Calculations on ScIn3C3 in P63/mmc with r²SCAN+rVV10 yield a formation energy of 0.38 eV per atom.
With PBEsol+DMFT, we obtain for Mn3Sn in P63/mmc (at 4 GPa) a theoretical band gap of 0.00 eV.